Calculated properties

- Ag1 Ni2 Zn1 (Fm-3m), at a pressure of 16 GPa: r2SCAN meta-GGA density of states within about 0.2 eV of the Fermi level 0.275 states/eV per atom
- Ge1 Pt1 Si1 (Imm2): HSE06 hybrid DFT density of states within about 0.2 eV of the Fermi level 0.340 states/eV per atom, mean Fermi velocity 9.767 10⁵ m/s
- La1 Ni1 Sb1 (P63/mmc): WC density of states within about 0.2 eV of the Fermi level 0.501 states/eV per atom
- Ag1 Ti1 (Pmma), (010) biaxial strain, ε = +2.4%: DFT-LDA density of states within about 0.2 eV of the Fermi level 1.589 states/eV per atom, mean Fermi velocity 2.471 10⁵ m/s, largest spin moment on one atom 0.000 μB
- Cu2Al3 (I4/mmm): r2SCAN meta-GGA density of states within about 0.2 eV of the Fermi level 0.322 states/eV per atom
- Ni2RhAl (P4/mmm): r2SCAN+SOC density of states within about 0.2 eV of the Fermi level 0.734 states/eV per atom, largest spin moment on one atom 0.510 μB, largest orbital moment on one atom, in size 0.028 μB
- PdAuSb2 (P-3m1): HSE06 hybrid DFT density of states within about 0.2 eV of the Fermi level 0.332 states/eV per atom, mean Fermi velocity 8.418 10⁵ m/s
- Ga1 Ru1 Sc1 (Cmcm): DFT-LDA density of states within about 0.2 eV of the Fermi level 0.368 states/eV per atom
- Al1 C2 Nb2 (Immm): GGA-PBEsol density of states within about 0.2 eV of the Fermi level 0.428 states/eV per atom
- Ba2CuO3 (Immm): r2SCAN meta-GGA density of states within about 0.2 eV of the Fermi level 0.116 states/eV per atom
- hexagonal Ni3Sn, +1.6% biaxial (10-10) strain at constant perpendicular cell length: r2SCAN meta-GGA density of states within about 0.2 eV of the Fermi level 0.613 states/eV per atom, energy relative to the unstrained cell 8.363 meV/atom, mean in-plane stress, positive in tension 6.338 GPa
- MgPtSi (F-43m): MS1 density of states within about 0.2 eV of the Fermi level 0.434 states/eV per atom, mean Fermi velocity 9.043 10⁵ m/s
- Pd5 Sn1 (R32): mBEEF density of states within about 0.2 eV of the Fermi level 0.615 states/eV per atom
- Ge2 Pt1 (Pnnm): optPBE-vdW density of states within about 0.2 eV of the Fermi level 0.406 states/eV per atom
- Ag2 Al1 In1 (R3m): r2SCAN meta-GGA density of states within about 0.2 eV of the Fermi level 0.286 states/eV per atom, mean Fermi velocity 12.26 10⁵ m/s, Drude plasma energy (mean over directions) 7.731 eV, Drude plasma energy (in the basal plane) 7.994 eV, Drude plasma energy (along c) 7.177 eV, resistivity times mean free path, ρλ (mean over directions) 10.54 10⁻¹⁶ Ω m²
- Co1 In2 Pd1 (Fm-3m): r2SCAN meta-GGA density of states within about 0.2 eV of the Fermi level 0.261 states/eV per atom, mean Fermi velocity 9.128 10⁵ m/s, spin polarisation near the Fermi level -4.47 %, largest spin moment on one atom 1.649 μB
- 1T-NbSe2, +0.75% [1-100] uniaxial strain: HSE06+D3(BJ) density of states within about 0.2 eV of the Fermi level 0.426 states/eV per atom, mean Fermi velocity 6.315 10⁵ m/s, energy relative to the unstrained cell 0.614 meV/atom, uniaxial stress, positive in tension 1.176 GPa
- Er1 Ir1 Si3 (I4mm): PBEsol+U density of states within about 0.2 eV of the Fermi level 1.041 states/eV per atom, spin polarisation near the Fermi level -73.32 %, largest spin moment on one atom 2.356 μB
- Ga2 Mg1 Sr1 Zn1 (I-4m2), (110) biaxial strain, ε = -0.75%: GGA-PBEsol density of states within about 0.2 eV of the Fermi level 0.410 states/eV per atom, energy relative to the unstrained cell 0.840 meV/atom, mean in-plane stress, positive in tension -0.793 GPa
- Al1 Cu1 Ni1 Zr1 (F-43m), +1.5% biaxial (001) strain at constant perpendicular cell length: HSE06 hybrid DFT density of states within about 0.2 eV of the Fermi level 0.292 states/eV per atom, mean Fermi velocity 5.058 10⁵ m/s, energy relative to the unstrained cell 6.341 meV/atom, mean in-plane stress, positive in tension 4.536 GPa
- L12 TiPd3 (Pm-3m): rVV10 density of states within about 0.2 eV of the Fermi level 0.725 states/eV per atom, mean Fermi velocity 1.840 10⁵ m/s
- Fe4 Nb1 Ru1 (F-43m): TM density of states within about 0.2 eV of the Fermi level 1.085 states/eV per atom, spin polarisation near the Fermi level -22.77 %, largest spin moment on one atom 1.751 μB
- VWCuPt (Pmmm): HSE06 hybrid DFT density of states within about 0.2 eV of the Fermi level 0.669 states/eV per atom, mean Fermi velocity 4.691 10⁵ m/s, shear modulus (Hill average) 82.77 GPa, Young's modulus (Hill average) 223.4 GPa, Poisson's ratio (Hill average) 0.349, longitudinal speed of sound in a polycrystal 4.911 km/s
- Fe1 P1 Se1 (Pmn21): r2SCAN+rVV10 density of states within about 0.2 eV of the Fermi level 0.143 states/eV per atom, spin polarisation near the Fermi level -17.63 %, largest spin moment on one atom 0.880 μB